crystal	symmetry	method	remark	result
C10H14Cl6S2Sb2	P21/c	r2SCAN+rVV10	-	V/N 14.0 Å3/atom
Fe3CuN	Pm-3m	DFT (r2SCAN)	-	shortest Fe–N bond length 1.89 Å; shortest Fe–Cu bond length 2.68 Å
cesium cobalt palladium selenide (Cs₂CoPd₂Se₄)	Fmmm, No. 69	r2SCAN+rVV10	-	electron effective mass 1.20 mₑ
calcium hafnium nitride (CaHf₄N₅)	R3̄m, No. 166	DFT (r2SCAN)	-	bulk modulus B 235 GPa
manganese gold sulfide (MnAuS₂)	R3̄m, No. 166	DFT (r2SCAN)	-	second-order elastic constant C11 76.3 GPa; second-order elastic constant C12 40.8 GPa; second-order elastic constant C13 60.0 GPa; second-order elastic constant C33 285 GPa; second-order elastic constant C44 6.0 GPa; second-order elastic constant C14 9.6 GPa
potassium chromium titanium telluride (K₂Cr₂TiTe₆)	C2/m, No. 12	r2SCAN+rVV10	-	magnetic moment per atom 0.55 Bohr magnetons per atom
InAl2Br8	C2/m	r2SCAN+rVV10	-	V/N 32.6 Å3/atom
ZnNa₂SiTe₄	I4̄2m, No. 121	r2SCAN+rVV10	-	energy separation between the two highest valence bands 0.20 eV
cerium rhodium silicide (Ce₂Rh₃Si₅)	Ibam, No. 72	DFT (r2SCAN)	-	⟨q_Bader⟩(Ce) 1.54 e; ⟨q_Bader⟩(Rh) -1.20 e; ⟨q_Bader⟩(Si) 0.10 e
TaNb₂Rh₃ intermetallic	P4/mmm, No. 123	DFT (r2SCAN)	-	ε2^inter(3 eV) 19; ε2^inter(5 eV) 14
TiFeSi	P-62m	DFT (r2SCAN)	metallic, and in good metals electrons carry most of the heat	bulk-to-shear modulus ratio 1.57; longitudinal speed of sound 7.29 km s⁻¹; shear-wave speed cs 4.28 km s⁻¹; average acoustic velocity 4.74 km s⁻¹; Debye temp. 598 K; minimum lattice thermal conductivity κ_min 1.6 W m-1 K-1
Y₆AsP₃Se₂	C2/m, No. 12	DFT (r2SCAN)	-	second-order elastic constant C11 197 GPa; second-order elastic constant C12 29.9 GPa; second-order elastic constant C13 35.4 GPa; second-order elastic constant C22 164 GPa; second-order elastic constant C23 68.5 GPa; second-order elastic constant C33 155 GPa
rubidium cerium tungsten oxide (Rb₂CeW₃O₁₂)	R3̄m, No. 166	r2SCAN + SOC	-	r2SCAN+SOC band gap 2.04 eV
Hf₃ZrMn₂ intermetallic	P4/mmm, No. 123	DFT (r2SCAN)	-	shortest Hf–Mn bond length 2.89 Å; smallest zirconium–zirconium separation d_min 3.11 Å
Mn5Sb(PO4)6	P1	r2SCAN+U	-	VBM offset between the two spin channels 0.07 eV; conduction band edge splitting ΔEc between spin channels 0.03 eV
neodymium nickel germanide (NdNiGe₃)	Cmmm, No. 65	DFT (r2SCAN)	-	V/N 18.7 Å3/atom
titanium gallium germanide (Ti₅Ga₂Ge)	I4/mcm, No. 140	DFT (r2SCAN)	-	N(EF) 0.61 per eV per atom
NbCo₇ intermetallic	Fm3̄m, No. 225	r2SCAN + SOC	-	niobium orbital moment m_orb for S ∥ a -0.010 Bohr magnetons
SrRhPdAl5	Imm2	DFT (r2SCAN)	-	Pd NQCC (absolute value) 19.8 MHz; highest NQR transition frequency for Pd 5.49 MHz
In₂SeS₂	P3̄m1, No. 164	r2SCAN+rVV10	-	E_hull 35 meV atom⁻¹; cohesive energy 3.53 eV/atom; mass density 5.24 g/cc
rubidium copper niobium chloride (RbCuNb₃Cl₉)	P1̄, No. 2	DFT (r2SCAN)	-	second-order elastic constant C44 15.4 GPa; second-order elastic constant C55 12.6 GPa; second-order elastic constant C66 12.3 GPa; second-order elastic constant C14 1.4 GPa; second-order elastic constant C15 4.9 GPa; second-order elastic constant C16 1.6 GPa
YCsP₂Se₅S₂	C2, No. 5	r2SCAN+rVV10	-	energy separation between the two highest valence bands 0.06 eV
silver bismuth telluride (Ag₃BiTe₃)	R3̄, No. 148	r2SCAN+rVV10	-	V/N 27.9 Å3/atom
C₂₂H₃₈O₆	P1, No. 1	r2SCAN + SOC	-	valence-band spin splitting 0.00 meV; conduction-band spin splitting Δc 0.00 meV